Computed values

| formula | system | functional | remark | ε(+3/+2) − E_VBM of bixbyite In₂O₃ [eV] |
|---|---|---|---|---|
| nitrogen-decorated oxygen vacancy close to the a-Al₂O₃/bixbyite-In₂O₃(001) interface | 7.3 Å into the bixbyite In2O3 from interface 1 | HSE06 | one site in one model; includes a wider rearrangement of the stack; this method missed its lab check | 1.07 |